First-principles data

GaAlN2 [P3m1], (11-20) face, 9.4 Å film / DFT-PBE / electron affinity 3.43 eV
antifluorite Rb2Se, (1 1 0) face, 11.5 Å film / PBE+D3 / electron affinity 1.77 eV
stishovite (SiO2) [P42/mnm], (100) surface, 10.5 Å film / DFT-r2SCAN / electron affinity 3.47 eV [experiment: SiO2 (amorphous): electron affinity 0.9 eV (298 K)]
BiSbSe3 [R3m], atomically thin sheet, 3 layers / DFT (LDA) / electron affinity 5.25 eV